Calculated properties

According to GGA-PBEsol, Co2 Cu1 Ni2 [R-3m, rhombohedral] (+3% biaxial strain in the (0001) plane) has a total magnetic moment per atom of 0.90 μ_B/atom.